Simulation summary

| formula | space group | case | method | remark | result |
|---|---|---|---|---|---|
| CsRbHgF6 | P3m1 | neutral cesium self-interstitial, 27-atom simulation cell, with respect to the elemental phases | DFT (PBEsol) | - | ΔEf -2.64 eV |
| tetragonal barium titanate | - | neutral oxygen vacancy (next to 1 Ti), 30-atom simulation cell, with respect to the elemental phases | MACE-MPA-0 (machine-learned potential) | doubtful: the cells may differ in a second way, such as a distortion that only some of them made, so their differences needn't come from the stated change | ΔEf 4.86 eV |
| Sr2LuBiO6 | C2/m | neutral Lu-on-Sr antisite, 30-atom cell | vdW-DF-cx | doubtful: the moment doesn't fit the electron count, so bands are partly filled on this k-mesh | cell spin magnetic moment 0.565 Bohr magnetons; maximum atom-resolved spin moment 0.094 Bohr magnetons |
| Mg3HfAu4(110) surface | P4/mmm | 4.6 Å thick | DFT (PBEsol) | - | surface energy 1.14 J m-2 |
| CaZn2GaAl | Imm2 | - | MACE-MPA-0 (machine-learned potential) | - | frequency of the lowest Γ-point optical mode (negative values denote imaginary frequencies) 84.67 cm⁻¹ |
| YFe2SiP | I4mm | substitutional platinum on the iron site, substitution level 1/10 | DFT (PBEsol) | - | D(E) averaged from about 0.4 eV below to about 0.4 eV above EF 0.561 states/eV per atom |
| Ir2ZnGa | Fm-3m | - | TM | doubtful | D(E) averaged from about 0.4 eV below to about 0.4 eV above EF 0.314 states/eV per atom |
| Y2FeCo3Si4 | P-4m2 | neutral cobalt vacancy (site 3 of 3), periodic cell with 40 atoms | r²SCAN-L | - | D(E) averaged from about 0.4 eV below to about 0.4 eV above EF 0.577 states/eV per atom |